{"compound": "a free-standing (011) film of 8 cation layers cut from polar orthorhombic (Pca21) HfO2", "system": "polar axis c, with 1 × (O replaced by 2 Cl) on each face per 37 Å² cell", "method": "r2SCAN on r2SCAN+rVV10 geometries", "remark": "not checked against measurements", "bulk energy difference ΔE, parent phase minus monoclinic (P21/c) phase [meV per cation]": 61.7}
{"compound": "free-standing ZrO2 slab (parent phase: polar orthorhombic Pca21, orientation: (111), cation layers: 3)", "system": "polar axis c, with 4 × (O replaced by 2 F) on each face per 46 Å² cell", "method": "r2SCAN+rVV10", "remark": "not checked against measurements", "bulk energy difference ΔE, parent phase minus monoclinic (P21/c) phase [meV per cation]": 34.8}
{"compound": "freestanding (101)-oriented tetragonal Hf0.5Zr0.5O2 (P42/nmc) thin film with a thickness of 3 cation layers", "system": "indexed on a 3.6 × 3.6 × 5.2 Å cell, Hf and Zr in alternate planes, in-plane lattice relaxed, with areas as cut, bare", "method": "r2SCAN+rVV10", "remark": "not checked against measurements", "bulk energy difference ΔE, parent phase minus monoclinic (P21/c) phase [meV per cation]": 94.9}